At the r²SCAN-D4//ωB97X-D3(BJ) level, gaseous SiH2Br (name: bromosilyl radical) (remark: not checked against measurements) shows a first vertical ionization energy of 8.80 eV, a vertical first electron affinity of 1.09 eV, an electron affinity (adiabatic) of 1.83 eV and a VDE of the anion of 2.43 eV.
At the optB88-vdW on rev-vdW-DF2 geometries level, an ordered monolayer of the phosphonic acid C12H27O3P (R-PO(OH)2 → RPO3H* + H*, R = dodecyl, H* on a surface anion) on TiO2(101) (anatase, clean surface) (molecular coverage 2.58 nm⁻², 1 per periodic cell) (remark: this kind of calculation missed its lab check; such changes were mostly too negative) shows a Φ_coated − Φ_uncoated (step in E_vac at zero band bending) of -1.36 eV.